Computed values

Compound & Space group & Case & Method & Remark & Result \\
\hline
C14 HfAl2(10-10) surface & - & 4.5 Å thick & r²SCAN+D3(BJ) & - & DOS within ~0.2 eV of E_F 0.720 states/eV per atom \\
β-Sn & I41/amd & (100) surface, 14.8 Å film & LDA & - & DOS within ~0.2 eV of E_F 0.582 states/eV per atom \\
HfIn & Pnma & - & PBEsol & - & DOS within ~0.2 eV of E_F 0.604 states/eV per atom \\
AuAgIn(11-20) surface & R3m & 4.7 Å thick & r²SCAN & doubtful: the k-mesh, or the interpolation on it, may be too coarse & DOS within ~0.2 eV of E_F 0.393 states/eV per atom \\
TaW & - & (100) film, about 8 Å thick & r²SCAN & - & DOS within ~0.2 eV of E_F 0.975 states/eV per atom \\
CdSnPAs(11-20) surface & R3m & 6.4 Å thick & PBEsol & - & DOS within ~0.2 eV of E_F 0.340 states/eV per atom \\
MnCo2 & P-3m1 & - & WC & - & DOS within ~0.2 eV of E_F 1.483 states/eV per atom; average Fermi velocity 2.957 10⁵ m/s \\
TiMo6 & C2/m & - & PBEsol & - & DOS within ~0.2 eV of E_F 0.606 states/eV per atom; Hill-averaged shear modulus G_H 105.5 GPa; E_Hill 277.9 GPa; Poisson's ratio from the Hill-averaged bulk and shear moduli 0.317; longitudinal wave velocity of the polycrystalline aggregate 6.385 km/s; polycrystalline shear wave velocity 3.304 km/s \\
ordered W0.75Mo0.25 & Immm & - & PBEsol & - & DOS within ~0.2 eV of E_F 0.494 states/eV per atom; average Fermi velocity 7.446 10⁵ m/s \\
La2Pd2Cd & P4/mbm & (101) surface, 3.5 Å film & PBEsol & doubtful & DOS within ~0.2 eV of E_F 0.796 states/eV per atom \\
ordered Sn0.75Si0.25 & R3m & - & PBE & - & DOS within ~0.2 eV of E_F 0.077 states/eV per atom \\
Co3Fe2Ni(110) surface & Pmm2 & 8.1 Å thick & PBE & - & DOS within ~0.2 eV of E_F 1.081 states/eV per atom; spin polarization near the Fermi level -73.62 %; maximum atom-resolved spin moment 2.854 Bohr magnetons \\